DFT results

HSE predicts that a Ga–vacancy defect pair (Ga_Hf–V_O) in HfZrO4 (space group #7) (polar orthorhombic phase, Hf and Zr in alternate (001) planes, charge -2, spin 1/2, on the O site with 2 Hf and 1 Zr at a mean 2.11 Å, about C1 symmetry, nucleus: O with 1 Hf at 2.02 Å and 2 Zr at 2.03 to 2.11 Å, 5.68 Å from the atom with the most spin) has an isotropic ¹⁷O hyperfine coupling a of -11.9 MHz, an axial ¹⁷O hyperfine coupling b (A∥ = a + 2b) of -1.37 MHz, a quadrupole coupling eQVzz/h of ¹⁷O of -0.93 MHz, a field-gradient asymmetry η of 0.77, a net spin on the atom (in its Voronoi cell) of 0.021 electrons and a net s spin on the atom (in its PAW sphere) of 0.001 electrons. r2SCAN on HSE06 geometries predicts that a Sc–Sn defect pair (Sc_Hf–Sn_Hf) in baddeleyite-type HfO2 (charge 0, spin 1/2, about C1 symmetry, nucleus: O with 2 Hf at 2.02 to 2.10 Å and 1 Sc at 2.05 Å, 2.76 Å from the atom with the most spin) (remark: in a test radical the isotropic part was over 25% off the all-electron value) has an isotropic ¹⁷O hyperfine coupling a of -8.72 MHz and an axial ¹⁷O hyperfine coupling b (A∥ = a + 2b) of -8.26 MHz. DD-PBE0 on HSE06 geometries gives an O–S defect pair (O_P–S_P) in GaP (charge +1, spin 1/2, about Cs symmetry, nucleus: O with 3 Ga at 2.00 to 2.01 Å, part of the defect, 2.84 Å from the atom with the most spin) (remark: this charge is never the stable one) an isotropic ¹⁷O hyperfine coupling a of -138 MHz, an axial ¹⁷O hyperfine coupling b (A∥ = a + 2b) of -9.23 MHz, a quadrupole coupling eQVzz/h of ¹⁷O of 6.18 MHz and a net spin on the atom (in its Voronoi cell) of 0.100 electrons. DD-PBE0 on HSE06 geometries predicts that Pd on Al's site in α-Al2O3 (space group R-3c) (charge -2, spin 1/2, about C1 symmetry, nucleus: O with 3 Al at 1.78 to 1.88 Å and 1 Pd at 2.41 Å, 2.41 Å from the atom with the most spin) has an isotropic ¹⁷O hyperfine coupling a of -12.6 MHz, an axial ¹⁷O hyperfine coupling b (A∥ = a + 2b) of -3.52 MHz, a quadrupole coupling eQVzz/h of ¹⁷O of 3.10 MHz and a net spin on the atom (in its Voronoi cell) of 0.017 electrons. DD-PBE0 on HSE06 geometries predicts that N on O's site next to Si on La's site in hexagonal La2O3 (space group P-3m1) (charge +3, spin 1/2, on the O site with 4 La at a mean 2.39 Å, about C1 symmetry, nucleus: O with 5 La at 2.41 to 2.99 Å, 3.13 Å from the atom with the most spin) has an isotropic ¹⁷O hyperfine coupling a of -5.93 MHz, an axial ¹⁷O hyperfine coupling b (A∥ = a + 2b) of -4.10 MHz, a quadrupole coupling eQVzz/h of ¹⁷O of 1.13 MHz and a net spin on the atom (in its Voronoi cell) of 0.024 electrons. PBEsol on HSE06 geometries gives a Mn atom occupying a Zr lattice site in monoclinic ZrO2 (charge -1, spin 2, about C1 symmetry, nucleus: O with 1 Mn at 1.89 Å and 2 Zr at 2.06 to 2.15 Å, 1.89 Å from the atom with the most spin) an isotropic ¹⁷O hyperfine coupling a of 0.55 MHz, an axial ¹⁷O hyperfine coupling b (A∥ = a + 2b) of 1.96 MHz, a quadrupole coupling eQVzz/h of ¹⁷O of -2.88 MHz and a net spin on the atom (in its Voronoi cell) of 0.042 electrons. DD-PBE0 on HSE06 geometries predicts that a S–Zr defect pair (S_O–Zr_Si) in α-quartz SiO2 (space group #154) (charge -1, spin 1/2, about C1 symmetry, nucleus: O with 2 Si at 1.60 to 1.63 Å, 3.64 Å from the atom with the most spin) has an isotropic ¹⁷O hyperfine coupling a of -23.7 MHz, an axial ¹⁷O hyperfine coupling b (A∥ = a + 2b) of -1.37 MHz, a quadrupole coupling eQVzz/h of ¹⁷O of -5.30 MHz and a net spin on the atom (in its Voronoi cell) of 0.036 electrons. r2SCAN on HSE06 geometries predicts that a Ca–Si defect pair (Ca_Y–Si_Y) in cubic Y2O3 (space group #206) (charge -1, spin 1/2, on the Y site with 6 O at a mean 2.28 Å and the Y site with 6 O at a mean 2.28 Å, about C1 symmetry, nucleus: O with 4 Y at 2.22 to 2.37 Å, 2.37 Å from the atom with the most spin) (remark: this charge is never the stable one; in a test radical the isotropic part was over 25% off the all-electron value) has an isotropic ¹⁷O hyperfine coupling a of -18.6 MHz and an axial ¹⁷O hyperfine coupling b (A∥ = a + 2b) of -3.40 MHz. PBEsol on HSE06 geometries predicts that Au on Ti's site in tetragonal SrTiO3 (space group I4/mcm) (charge -2, spin 1/2, about C1 symmetry, nucleus: O with 1 Ti at 1.84 Å, 1 Au at 2.10 Å and 4 Sr at 2.59 to 2.97 Å, 2.1 Å from the atom with the most spin, mean of 4 alike) (remark: this charge is never the stable one; some of the distortion may be the host's own) has an isotropic ¹⁷O hyperfine coupling a of -67.6 MHz, an axial ¹⁷O hyperfine coupling b (A∥ = a + 2b) of -14.3 MHz, a quadrupole coupling eQVzz/h of ¹⁷O of -3.79 MHz and a net spin on the atom (in its Voronoi cell) of 0.093 electrons. r2SCAN on HSE06 geometries gives a P–H defect pair (P_Si–H_i) in hafnon (HfSiO4) (charge -1, spin 1/2, about C1 symmetry, nucleus: O with 1 P at 1.70 Å and 2 Hf at 2.10 to 2.11 Å, 1.7 Å from the atom with the most spin) (remark: this charge is never the stable one; in a test radical the isotropic part was over 25% off the all-electron value) an isotropic ¹⁷O hyperfine coupling a of -34.3 MHz and an axial ¹⁷O hyperfine coupling b (A∥ = a + 2b) of -10.5 MHz. HSE gives a Li–Ti defect pair (Li_Mg–Ti_Mg) in MgO (charge 0, spin 1/2, about Cs symmetry, nucleus: O with 1 Ti at 2.05 Å, 4 Mg at 2.06 to 2.11 Å and 1 Li at 2.21 Å, 2.05 Å from the atom with the most spin) an isotropic ¹⁷O hyperfine coupling a of 1.20 MHz, an axial ¹⁷O hyperfine coupling b (A∥ = a + 2b) of -4.63 MHz, a quadrupole coupling eQVzz/h of ¹⁷O of -0.93 MHz, a field-gradient asymmetry η of 0.27, a net spin on the atom (in its Voronoi cell) of 0.029 electrons and a net p spin on the atom (in its PAW sphere) of 0.011 electrons. PBEsol on HSE06 geometries predicts that Pd on Ti's site in rutile TiO2 (space group P42/mnm) (charge -2, spin 1, about D2h symmetry, nucleus: O with 2 Ti at 1.86 Å and 1 Pd at 2.16 Å, 2.16 Å from the atom with the most spin, mean of 4 alike) has an isotropic ¹⁷O hyperfine coupling a of -23.8 MHz, an axial ¹⁷O hyperfine coupling b (A∥ = a + 2b) of -7.14 MHz, a quadrupole coupling eQVzz/h of ¹⁷O of -3.21 MHz and a net spin on the atom (in its Voronoi cell) of 0.092 electrons. PBEsol on HSE06 geometries gives a Ca–Li defect pair (Ca_Ga–Li_i) in β-Ga2O3 (space group #12) (charge +1, spin 1/2, on the Ga site with 6 O at a mean 2.00 Å, about C1 symmetry, nucleus: O with 3 Ga at 1.84 to 1.97 Å, 2.78 Å from the atom with the most spin) an isotropic ¹⁷O hyperfine coupling a of -11.8 MHz, an axial ¹⁷O hyperfine coupling b (A∥ = a + 2b) of -18.8 MHz, a quadrupole coupling eQVzz/h of ¹⁷O of 3.16 MHz and a net spin on the atom (in its Voronoi cell) of 0.119 electrons. PBEsol on HSE06 geometries predicts that an Ag–N defect pair (Ag_Zn–N_O) in ZnO (charge +1, spin 1/2, about Cs symmetry, nucleus: O with 1 N at 1.27 Å and 2 Zn at 2.10 Å, 1.27 Å from the atom with the most spin) (remark: this charge is never the stable one; the ground state is unsure) has an isotropic ¹⁷O hyperfine coupling a of -11.6 MHz, an axial ¹⁷O hyperfine coupling b (A∥ = a + 2b) of 24.3 MHz, a quadrupole coupling eQVzz/h of ¹⁷O of -7.72 MHz and a net spin on the atom (in its Voronoi cell) of 0.265 electrons.